Calculated properties

- vitreous HfAl2O5, reaction Hf-O + HBr → Hf-Br + H-O of one molecule with one Hf-O bond, at one 2.96 Å bond picked as typical, with the attacked Hf bonded to 6 O, and the leaving O to 3 Al at angles of 74°, 77° and 136° to the bond, in the product: r2SCAN+rVV10 (remark: a learned potential made the glass; other bonds change too; the molecule falls apart with no barrier; the search may have missed a lower form) Hf(attacked)–O(leaving) distance 3.47 angstrom, r(Hf_attacked–Br_molecule) 2.66 angstrom, distance of the transferred hydrogen atom from the molecule's bromine atom 2.15 angstrom, r(leaving O···transferred H) 1.00 angstrom